Simulation summary

DFT-PBEsol run on MoZn₆ (Fm-3m) finished: lattice parameter along the a axis = 7.586 Å, crystal density = 7.429 g/cc, mean nearest-neighbour distance = 2.682 Å
LDA (VWN) run on As₃Sc₂Zr (I4/mmm) finished: electronic density of states near the Fermi level (within about 0.2 eV) = 0.311 states/eV per atom
DFT-r2SCAN run on AuNiS₂ (P2/c) finished: Debye characteristic temperature from elastic data = 271.3 K
DFT-r2SCAN run on Ca₂GaIrO₆ (C2/m), +1.5% biaxial strain in the (010) plane, other dimensions held finished: magnetic moment = 0.20 μB per atom
mBEEF run on La2Rh4GaAl3 (P-4m2) finished: formation energy = -1.00 eV atom⁻¹
DFT-r2SCAN run on Al₄Co₅NiTi₂ (I4/mmm) finished: electronic density of states near the Fermi level (within about 0.4 eV) = 0.671 states/eV per atom
DFT (LDA) run on Au₄Mg₃Nb (P4/mmm) finished: electronic density of states near the Fermi level (within about 0.2 eV) = 0.414 states/eV per atom
DFT-HSE06 run on CFSr (C2/m), -1.5% biaxial strain in the (001) plane finished: theoretical band gap Eg = 5.10 eV
r2SCAN+rVV10 run on Al3B3N4As2 (P3m1), -1.5% biaxial strain in the (0001) plane finished: mean atomic volume = 11.0 Å³/atom
DFT-PBEsol run on Ba₄BiI₅ (Immm), +1.12% shear strain between [010] and [001] finished: mh* (harmonic average over directions) = 0.503 m0, energy relative to the unstrained structure = 0.073 meV per atom, tangential stress = 0.045 GPa
MACE-MPA-0 (machine-learned potential) run on CrMo₈ (I4/mmm) finished: C44 = 85.66 GPa, Poisson's ratio (Voigt–Reuss–Hill average) = 0.337, longitudinal wave velocity of the polycrystalline aggregate = 6.727 km/s, shear sound speed (polycrystalline) = 3.339 km/s, Debye characteristic temperature from elastic data = 449.3 K
BLYP run on AgNi₂Pd₆Sn₃ (C2/m) finished: electronic density of states near the Fermi level (within about 0.4 eV) = 0.381 states/eV per atom